When the aqueous-phase reaction between HOCl and SiH(SiH3)2(OSiH3) forming HCl and SiH(SiH3)(OSiH3)2 (undissociated solutes at 1 mol L⁻¹ in pure water, no explicit solvent molecules) is calculated with ωB97M-V/SMD//B3LYP-D4 (remark: checked against only a few measurements), the change in Gibbs energy on reaction at 25 °C is -443.3 kJ/mol and the electronic reaction energy is -448.7 kJ/mol.

We ran RPBE//rev-vdW-DF2 on N2 adsorbed on Mo(110) precovered with 10.7 CO per nm² (1.12 nm² cell) (remark: the same calculation in rev-vdW-DF2 missed its lab check on clean surfaces; the layer rearranges into a higher form than its reference, and a lower one may exist) and found that its ΔE_ads (negative for stable adsorption) is 1.14 eV and its ΔE_ads relative to the clean surface (positive = weaker adsorption) is 1.91 eV.

We ran rev-vdW-DF2 on the reaction Ir(EtCp)(cod)* → Ir(EtCp)* + cod* on Ir(111) precovered with 1.2 (EtCp) per nm² (1.61 nm² cell, cod: 1,5-cyclooctadiene) (remark: this method missed its lab check on clean surfaces' barriers; a lower path, on which other bonds change too, may exist; DFT didn't follow the whole path) and found that its intrinsic activation energy of the surface step, from the adsorbed reactant is 2.15 eV and its apparent activation barrier, referenced to the gas-phase reactant is 0.82 eV.

When the Ti_Zr–C_O center in monoclinic zirconia (charge +1, spin 1/2, on the O site with 3 Zr at a mean 2.09 Å, about C1 symmetry, nucleus: Ti with 1 C at 1.97 Å and 6 O at 1.98 to 2.28 Å, part of the defect, 1.97 Å from the atom with the most spin) is calculated with r2SCAN on HSE06 geometries (remark: transition-metal guests' couplings missed their lab check; this charge is never the stable one; the orbital term is left out, and may be large; in a test radical the isotropic part was over 25% off the all-electron value), the ⁴⁷Ti anisotropic hyperfine coupling b (A∥ = a + 2b) is 2.43 MHz.

We ran rev-vdW-DF2//r2SCAN+rVV10 on initially bare RuAl(110), after adsorbing 8.0 N per nm² (1.00 nm² cell) (remark: a rebuilt layer, which a real surface needn't reach; r2SCAN+rVV10 missed its lab check on level shifts; r2SCAN+rVV10's magnetism here may be an artefact) and found that its electron work function is 4.88 eV and its ΔΦ relative to the unmodified surface is -0.05 eV.

When Tc_Si in 4H-silicon carbide (4H polytype, charge +1, spin 1, on the quasi-cubic site of Si, about C3v symmetry, nucleus: C with 4 Si at 1.89 to 1.92 Å, 3.08 Å from the atom with the most spin) is calculated with DD-PBE0 on HSE06 geometries, the A_iso(¹³C) is -0.86 MHz, the dipolar ¹³C hyperfine coupling constant T (A∥ = a_iso + 2T) is 0.60 MHz and the Voronoi atomic spin population ρ is -0.004 electrons.

When adsorbed CH3C(CH)NH2 → adsorbed CH2C(CH)NH2 + adsorbed H on θ-CuAl2(101) with Al/Cu termination is calculated with rev-vdW-DF2 (remark: not checked against measurements; the surface itself rearranges), the reaction energy with each species adsorbed separately is 0.40 eV.

We ran DD-PBE0 on HSE06 geometries on the V_O–Sc_Hf center in baddeleyite-type hafnium oxide (charge +2, spin 1/2, on the O site with 3 Hf at a mean 2.08 Å, about C1 symmetry, nucleus: Hf with 6 O at 2.02 to 2.22 Å, 3.61 Å from the atom with the most spin) (remark: the isotropic part lacks core polarization) and found that its ¹⁷⁷Hf isotropic hyperfine parameter a_iso is -3.08 MHz and its axial part (A∥ − A_iso)/2 of the ¹⁷⁷Hf hyperfine tensor is 0.23 MHz.

When the removal of one surface atom as NO(g) on initially bare ZrN(100), after adsorbing 19.1 O per nm² (0.84 nm² cell) is calculated with RPBE//r2SCAN+rVV10 (remark: not checked against measurements; a rebuilt layer, which a real surface needn't reach; an upper bound; the slab may be too thin), the energy of removal at the most favourable site found, using surface ligands where any are needed is 2.06 eV.

We ran RPBE//rev-vdW-DF2 on AlH(CH3)2 adsorbed on Al/Sc-terminated Al3Sc(111) precovered with 8.6 CH3 per nm² (1.16 nm² cell) (remark: the same calculation in rev-vdW-DF2 missed its lab check on clean surfaces) and found that its ΔE_ads (negative for stable adsorption) is 0.03 eV.

We ran r²SCAN on an O atom (bonded to 2 Ga and 1 Zn; 3.89 Å from the defect) at interstitial H (charge -1; as a hydroxyl; nearest metals Ga at 2.5 Å, Ga at 2.7 Å, Ga at 3.1 Å, Ga at 3.3 Å and Ga at 3.3 Å) in gallium zinc oxide (amorphous, 2 Ga per 1 Zn) (remark: not checked against measurements; a learned potential made the glass; metals trap two of the electrons; includes a lasting rearrangement of the glass; without the cell's charged background, about 0.2 eV higher per unit of positive charge; with the core hole its sign may differ) and found that its O 1s BE shift (initial state only) vs. mean O BE of the defect-free film is -0.35 eV and its initial-state O 1s core-level binding energy shift relative to the same atom in the defect-free structure is -0.03 eV.

We ran LAK on r2SCAN geometries on an O atom (of a hydroxyl; neighbours In at 2.10 Å (which has 5 O), In at 2.23 Å (6 O); H at 0.969 Å; 0.97 Å from the defect) at interstitial H (charge -1; as a hydroxyl; nearest metals In at 2.5 Å, In at 2.6 Å, In at 2.6 Å, Ga at 2.7 Å and Zn at 3.0 Å) in amorphous 5:1:3 indium-gallium-zinc oxide (remark: such values missed their lab check; a learned potential made the glass; it may ionize in a larger cell; metals trap two of the electrons, and in HSE06 such forms are almost never as stable as charge +1) and found that its ¹⁷O quadrupolar coupling constant C_Q is -6.61 MHz and its electric-field-gradient (EFG) asymmetry η is 0.07.

When a Ga atom (bonded to 4 O at 1.84 to 1.98 Å) in amorphous In-Ga-Zn oxide (In:Ga:Zn = 1:2:1) (defect-free, quenched sample 5) is calculated with r²SCAN (remark: such values missed their lab check; a learned potential made the glass), the ⁷¹Ga QCC (C_Q) is 23.7 MHz and the electric-field-gradient (EFG) asymmetry η is 0.24.

When subsurface B interstitial at the Si-terminated PtSi(011) surface (cell axes with b < a < c, 1.3 B/nm², most stable site 2.37–4.73 Å below the surface) is calculated with RPBE on rescaled rev-vdW-DF2 geometries (remark: the same calculation in rev-vdW-DF2 missed its lab check on pure metals; a host atom moved far off its site; reference state: metastable, as a structure with a displaced host atom lies lower), the ΔE vs. B(ads) is 0.82 eV.

We ran PBE0-D3(BJ)/SMD//B3LYP-D4 on Si–Si bond cleavage in the silicon cluster model SiF3-SiH3 by OH⁻ in the presence of N(CH3)4⁺ in aqueous solution (associative mechanism, not the lowest pathway located, 3 additional explicit waters, preformed etchant complex at 1 mol/L) (remark: this method missed its lab check; rough, as a constrained structure stands in for a saddle) and found that its effective activation Gibbs energy at 25 °C (maximum rise above the lowest preceding minimum, reactants included) is 75.5 kJ/mol.

When B_P in zinc-blende aluminum phosphide (F-43m) is calculated with HSE06 (remark: a charge may not be stable), the highest stable charge state is 1 e.

We ran TASK on a near-interface Ga vacancy, SiO2 on the polar faces of GaN (3.3 Å into GaN from interface 1, Ga-face GaN (0001) / SiO2, 4-fold N coordination) (remark: one site in one model; not converged with the cell's size; the same calculation in HSE06 missed its lab check) and found that its (-1/-2) charge transition level above the VBM of GaN is 1.09 eV and its (-2/-3) charge transition level above the VBM of GaN is 1.65 eV.

We ran HSE06 on Ga_Mg in cubic magnesium oxide (MgO) (Fm-3m) (charge 0, spin 1/2, about Oh symmetry, nucleus: Mg with 6 O at 2.10 to 2.11 Å, 5.16 Å from the atom with the most spin, mean of 24 alike) (remark: this charge is never the stable one; the isotropic part lacks core polarization) and found that its ²⁵Mg Fermi contact term a_iso is -0.50 MHz and its b(²⁵Mg) = (A∥ − a)/2 is -0.03 MHz.

We ran HSE06 on r2SCAN geometries on an O atom (bonded to 1 In, 2 Ga and 1 Zn; 2.96 Å from the defect) at an O vacancy holding one H (charge -1; as H on metal; the missing O was bonded to 3 In; nearest metals In at 2.1 Å, In at 2.6 Å, In at 2.6 Å, Ga at 2.6 Å and Ga at 3.1 Å) in amorphous 2:1:3 indium-gallium-zinc oxide (remark: such values missed their lab check; a learned potential made the glass; the structure isn't a minimum in HSE06; it may ionize in a larger cell; metals trap two of the electrons, and in HSE06 such forms are almost never as stable as charge +1) and found that its ¹⁷O quadrupolar coupling constant C_Q is -2.43 MHz.

We ran HSE06 on r2SCAN geometries on an O atom (bonded to 3 Ga at 1.86 to 1.88 Å) in amorphous In-Ga oxide (In:Ga = 1:5) (defect-free, quenched sample 8) (remark: such values missed their lab check; a learned potential made the glass) and found that its ¹⁷O quadrupolar coupling constant C_Q is 5.49 MHz.

When diffusion of the pair of substitutional Cl and a vacancy on Si sites in bulk C54 TiSi2 is calculated with r²SCAN (remark: this method missed its lab check), the migration energy barrier is 1.16 eV.

We ran binary-encounter-Bethe (BEB) theory on G0W0 levels//ωB97X-D3(BJ) on gaseous Ge(O)Me2 (name: dimethyloxogermanium) (remark: this method missed its lab check) and found that its peak value of the total electron ionisation cross-section Q_ion is 11.5 Å².

We ran harmonic transition-state theory on RPBE//rev-vdW-DF2 on the reaction cyclo[CH(SiI3)CHCHCHCH]* → (Cp)* + SiI3* on Si-terminated hexagonal MoSi2(10-11) and found that its log10 k_fwd (s⁻¹) at 200 °C is 0.3, its log10 k_fwd (s⁻¹) at 300 °C is 2.7, its log10 k_fwd (s⁻¹) at 400 °C is 4.4 and its log10 of the reaction probability per incident gas molecule at 300 °C is -16.7.

When the exit-channel complex of the protolysis HfH2I2(g) + H2(g) → HfH3I(g) + HI(g) (in the singlet electronic state) is calculated with ωB97X-D3(BJ), the entropy minus the summed entropies of the isolated reactants, all at 1 bar and 298 K is -102.2 J/(mol K) and the Hirshfeld fragment charge (first reactant) is 0.11 e.

We ran PBEsol on r2SCAN geometries on Be diffusion by exchange with a vacancy in hexagonal Al1 C1 Ti2 (P63/mmc) (substituting for Al, as a complex with a vacant Al site) (remark: not checked against measurements) and found that its binding energy of the solute–vacancy pair (positive values mean binding) is 0.05 eV.

We ran r²SCAN on an In atom (bonded to 5 O; 3.94 Å from the defect) at interstitial H (charge -1; as H on metal; nearest metals Ga at 1.6 Å, In at 2.0 Å, Ga at 2.7 Å, In at 2.7 Å and Ga at 3.3 Å) in indium gallium oxide (amorphous, 1 In per 1 Ga) (remark: not checked against measurements; a learned potential made the glass; usually not the lowest form at this charge; without the cell's charged background, about 0.2 eV higher per unit of positive charge; with the core hole its sign may differ) and found that its In 1s BE shift (initial state only) vs. mean In BE of the defect-free film is -0.07 eV and its initial-state In 1s core-level binding energy shift relative to the same atom in the defect-free structure is -0.13 eV.

When Bi_Ta in hexagonal tantalum diboride (TaB2) (P6/mmm) is calculated with RPBE on r2SCAN geometries (remark: not checked against measurements), the defect formation energy of dissolved Bi, chemical potentials fixed by bulk Bi and bulk Ta is 8.18 eV.

When the Zn_Ga–W_In center in monoclinic IGZO (InGaZnO4) (P2/m) (ordered-cation cell, In site, coordination number 6 (O), d_avg = 2.19 Å, M = 0 μB (q = +2), M = 1 μB (q = +1)) is calculated with HSE06 (remark: from an extrapolated curve; such barriers missed their lab check, and real ones can be far lower), the activation barrier for capture of an electron at charge +2, Marcus model is 0.05 eV and the Marcus-theory energy barrier to hole capture, initial charge +1 is 0.35 eV.

When a C atom (bonded to H, O and 2 C) of intact adsorbed AlMe2(OiPr) on adsorbate-free β-Si3N4(0001) (θ = 0.67 nm⁻²) is calculated with HSE06 ΔSCF on r2SCAN+rVV10 geometries (remark: not checked against measurements; the surface is metastable, as it has a lower form; at best metastable, as a reacted form is lower), the ΔBE(C 1s) vs. C bonded to H, O and 2 C in AlMe2(OiPr)(g) is 0.94 eV.

We ran harmonic transition-state theory on r2SCAN+rVV10//rev-vdW-DF2 on SiBr3Cl(ads) → SiBr3(ads) + Cl(ads) on clean Si-terminated ZrSi2(021), axes c < a < b (remark: the same calculation in rev-vdW-DF2 missed its lab check on barriers; DFT didn't follow the whole path) and found that its log10 k_fwd (s⁻¹) at 200 °C is 9.5, its log10 k_fwd (s⁻¹) at 300 °C is 10.0, its log10 k_fwd (s⁻¹) at 400 °C is 10.4, its log10 of the backward rate constant in site⁻¹ s⁻¹ at 300 °C and unit coverages is -6.2 and its log10 of the reaction probability per incident gas molecule at 300 °C is -3.0.

When the V_C–Mg_C center in diamond (carbon) (charge -1, spin 3/2, about C2h symmetry, nucleus: C with 4 C at 1.50 to 1.55 Å, 1.5 Å from the atom with the most spin, mean of 4 alike) is calculated with r2SCAN on HSE06 geometries (remark: the ground state is unsure), the Voronoi atomic spin population ρ is 0.003 electrons.

When F on N's site with added H near the interface of Si3N4 on the polar faces of GaN (3.2 Å inside GaN from interface 1, Si3N4/GaN on the (0001) Ga face) is calculated with HSE06 (remark: one site in one model), the net spin polarization N↑ − N↓ in charge state +1 is 0.00 Bohr magnetons.